First-principles data

InGa2Te2Se (space group Cm) by TASK -> computed band gap 1.9 eV
Ag2ZrCl6 (space group R-3), -2% biaxial strain in the (0001) plane by r²SCAN+D3(BJ) -> length of lattice vector a 6.453 Å, c 17.87 Å, mass per unit volume 4.017 g/cm^3, average nearest-neighbor distance 2.500 Å, shortest Zr–neighbor distance in the first coordination shell 2.473 Å, longest Zr bond length in the first coordination shell 2.473 Å